Computed values

CsNa₂P in Pmmn, orthorhombic was studied in PET-OMat-S (machine-learned potential), where its volume equals 32.8 Å³ per atom.